DFT results

gaseous CrF4⁻ (quartet, anion of: chromium tetrafluoride) was studied in ωB97X-D3(BJ), where its charge on the Cr atom from Hirshfeld population analysis (HPA) equals 0.61 e, its lowest Hirshfeld partial charge on any F atom equals -0.43 e, its most positive F net atomic charge by Hirshfeld partitioning equals -0.38 e, its Hirshfeld ρ$_{s}$(Cr) equals 2.73, its least positive Hirshfeld spin population of any fluorine atom equals 0.06 and its highest Hirshfeld atomic spin density on any F atom equals 0.08. Within ωB97X-D3(BJ), gaseous CrO2(NH2)2⁺ (doublet, cation of: diamidodioxochromium) is found to have a charge on the Cr atom from Hirshfeld population analysis (HPA) of 0.83 e, a per-atom O Hirshfeld charge of -0.21 e, a net Hirshfeld charge per NH₂ group of 0.30 e, a Hirshfeld ρ$_{s}$(Cr) of -0.42, a Hirshfeld atomic spin population of each O of 0.04 and a Hirshfeld spin population on each NH2 ligand of 0.67.